DFT results

According to PBEsol, the (331) LiPd₂As surface (Fm-3m) has an E_surf of 0.86 J m-2.
According to r2SCAN, the (11-22) HfO surface (P-62m) has an E_surf of 1.75 J m-2.
At the r2SCAN+rVV10 level, the (150) Cd₅P₂I₄ surface (C222) shows an E_surf of 0.40 J m-2.
According to r2SCAN+rVV10, the (210) surface of CuAu-ordered Ga2SbAs (P-4m2) has an E_surf of 0.82 J m-2.
At the r2SCAN level, the (0001) surface of Y2ThSi12O4 (R-3m) shows an E_surf of 0.94 J m-2.
At the PBEsol level, the (001) Zr₂ReCN surface (P4/nmm) shows an E_surf of 1.39 J m-2.
At the r2SCAN level, the (10-1) Nb₆C₅H surface (C2/m) shows an E_surf of 1.75 J m-2.
At the r2SCAN level, the (112) GaAlO₃ surface (Pna2₁) (remark: may be polar) shows an E_surf of 1.63 J m-2.
According to r2SCAN, the (1-20) Sc₄Zr₃O₁₂ surface (P-1) has an E_surf of 1.11 J m-2.
At the r2SCAN level, the (10-14) Pd₃B₂ surface (R-3c) shows an E_surf of 1.52 J m-2.
At the r2SCAN level, the (331) zinc-blende CoN surface shows an E_surf of 1.51 J m-2.
At the r2SCAN level, the (10-12) surface of BaCuAg (P-6m2) shows an E_surf of 0.69 J m-2.